First-principles data

Compound; Symmetry; Theory; Remark; Maximum zone-center phonon frequency (no LO-TO splitting) [cm^-1]
BaSr2Zn4; Immm; PET-OMat-S (machine-learned potential); without LO-TO splitting; 138
Y3Cu2Au; P4/mmm; PBEsol; without LO-TO splitting; 165
InAl4P4N; Imm2, orthorhombic; GFN1-xTB (tight binding); without LO-TO splitting; 414
MnFe4Co2Pt; I4/mmm, tetragonal; PBEsol; without LO-TO splitting; 319
VPd5Si; P4/mmm, tetragonal; PET-OMat-S (machine-learned potential); without LO-TO splitting; 356
Al3Y3AgCuZn; P-6, hexagonal; PET-OMat-S (machine-learned potential); without LO-TO splitting; 264
Ag2AlBSe4; I-4; SevenNet-l3i5 (machine-learned potential); without LO-TO splitting; 564
Co3PtNi2; P3m1, trigonal; SevenNet-l3i5 (machine-learned potential); without LO-TO splitting; 328
ZrCo2P2; P-3m1, trigonal; MACE-MPA-0 (machine-learned potential); without LO-TO splitting; 374
FeCo3Pt; P21/m, monoclinic; EAM (force field); without LO-TO splitting; 287
BaAl2PbO6; R-3, rhombohedral; SevenNet-0 (machine-learned potential); without LO-TO splitting; 573
ordered Rb2MgSn0.5Si0.5; Amm2, orthorhombic; PBEsol; without LO-TO splitting; 350